compound, case, theory, remark, result
amorphous In-Zn-O with In:Zn = 1:5, "Zn atom (bonded to 4 O; 2.88 Å from the defect) at an O vacancy holding two H (charge +2; as one H on metal and a hydroxyl; the missing O was bonded to 2 In and 2 Zn; nearest metals Zn at 1.9 Å, Zn at 1.9 Å, In at 2.6 Å, In at 2.9 Å and Zn at 3.3 Å)", LAK on r2SCAN geometries, such values missed their lab check; a learned potential made the glass, ⁶⁷Zn quadrupolar coupling constant C_Q 24.0 MHz
amorphous Ga-Zn-O with Ga:Zn = 1:5, "Zn atom (bonded to 4 O at 1.88 to 2.10 Å) (the higher in coupling of 2 such), defect-free, quenched sample 5", DFT-r2SCAN, "such values missed their lab check; a learned potential made the glass; the sign means little, as η is near 1", ⁶⁷Zn quadrupolar coupling constant C_Q 24.2 MHz; quadrupole asymmetry parameter η 0.93